DFT results

Task: estimate the SevenNet-l3i5 (machine-learned potential) result for the (001) surface plane of W2MoSi6 (C222) (t_film = 13.3 Å).
Answer: surface energy 1.36 J/m2

Task: estimate the revPBE result for the (010) surface plane of orthorhombic PdGe (t_film = 5.4 Å) (remark: doubtful: it includes the strain energy of another functional's geometry).
Answer: surface energy 0.97 J/m2

Task: estimate the PBE result for the (100) surface plane of ordered In0.2Al0.8Sb (Imm2) (t_film = 6.7 Å).
Answer: surface energy 0.53 J/m2

Task: estimate the PBEsol result for the (100) surface of FeCo2Ni2 (C2/m) (14.2 Å film).
Answer: surface energy 2.89 J/m2

Q: What does PBE give for the (100) surface plane of Ti2Mo5 (C2/m) (t_film = 9.8 Å) (remark: doubtful: it includes the strain energy of another functional's geometry)?
A: The surface energy is 2.54 J/m2.

Q: What does PBEsol give for the (11-20) surface plane of SiC (P63/mmc) (t_film = 8.6 Å)?
A: The surface energy is 2.88 J/m2.
When SiC (hexagonal, P63mc) is measured, the mean surface energy is 3 J/m².

Task: estimate the r2SCAN result for the (010) surface plane of PdNiGe2 (Pmc21) (t_film = 18.0 Å).
Answer: surface energy 1.56 J/m2

Q: What does rVV10 give for the (11-20) surface of PbSnSSe (R3m) (6.3 Å film) (remark: doubtful: it includes the strain energy of another functional's geometry)?
A: The surface energy is 0.59 J/m2.